Computed values

When the reaction Si2H6(g) → SiH3* + SiH3* (dissociative adsorption) at two neighbouring rebonded atoms at a step's foot (bare Si and bare Si) on stepped Si(001)-(2×1) with rebonded SB steps, H-terminated except at the reaction site (4.73 nm² cell) is calculated with transition-state theory on r²SCAN+rVV10 (remark: this method missed its lab check on barriers), the log10 of the rate constant in s⁻¹ from the adsorbed state at 800 °C is 10.6 and the log10 of the rate constant in s⁻¹ from the adsorbed state at 1000 °C is 10.8.

When the reaction H* + H* → H2(g) (recombinative desorption) at the two atoms of one dimer (Ge-H and Ge-H) on otherwise clean Si(001)-2×1, with its top two layers of Ge (2.36 nm² cell) is calculated with transition-state theory on RPBE//r²SCAN+rVV10 (remark: r2SCAN+rVV10 missed its lab check on barriers; a higher saddle may lie on the way; other bonds change too; the surface rearranged as it relaxed), the decadic logarithm of the kinetic constant for passing over the barrier, k in s⁻¹, at 400 °C is 1.0, the decadic logarithm of the kinetic constant for passing over the barrier, k in s⁻¹, at 600 °C is 3.9, the decadic logarithm of the kinetic constant for passing over the barrier, k in s⁻¹, at 800 °C is 5.8 and the decadic logarithm of the kinetic constant for passing over the barrier, k in s⁻¹, at 1000 °C is 7.0.

When the reaction O-H* + Si(OMe)4 → O-Si(OMe)3* + MeOH (first ligand exchange) on OH-covered a-SiO2 with 4.1 OH nm⁻² (1.45 nm² cell) is calculated with transition-state theory on r²SCAN+rVV10 (remark: this method missed its lab check on barriers; a higher saddle may lie on the way; one patch of a glass that a learned potential made), the log10 of the rate constant in s⁻¹ from the adsorbed state at 100 °C is -2.4, the log10 of the rate constant in s⁻¹ from the adsorbed state at 200 °C is 0.7, the log10 of the rate constant in s⁻¹ from the adsorbed state at 300 °C is 2.7 and the log10 of the rate constant in s⁻¹ from the adsorbed state at 400 °C is 4.1.